Simulation summary

formula  symmetry  functional  result
TiIrCuGa  F-43m  r2SCAN meta-GGA  closest Ir–Ga contact distance 2.63 angstrom; closest Ti–Cu contact distance 2.63 angstrom; closest Ti–Ir contact distance 2.63 angstrom
BaGa2O4  P6_3  r2SCAN meta-GGA  closest Ga–O contact distance 1.82 angstrom; closest Ba–O contact distance 2.62 angstrom
Cs2PtI4  I4/mmm  r²SCAN+rVV10  closest Pt–I contact distance 2.63 angstrom; closest Cs–I contact distance 3.87 angstrom
Li4Co3V(PO4)4  Pm  r²SCAN+U  closest P–O contact distance 1.52 angstrom; closest Co–O contact distance 2.05 angstrom; closest Li–O contact distance 2.07 angstrom; closest V–O contact distance 2.12 angstrom
CoPd  Cmcm  r2SCAN meta-GGA  smallest cobalt–cobalt separation d_min 2.37 angstrom; closest Co–Pd contact distance 2.59 angstrom
NaFeTiS3  P21/m  r2SCAN meta-GGA  closest Fe–S contact distance 2.24 angstrom; closest Ti–S contact distance 2.46 angstrom; closest Na–S contact distance 2.82 angstrom
Li4MgPoO6  C2  r2SCAN meta-GGA  closest Po–O contact distance 2.03 angstrom; closest Mg–O contact distance 2.08 angstrom; closest Li–O contact distance 2.11 angstrom
La11Zn4In9  Cmmm  r2SCAN meta-GGA  closest Zn–In contact distance 3.08 angstrom; closest La–Zn contact distance 3.11 angstrom; closest La–In contact distance 3.38 angstrom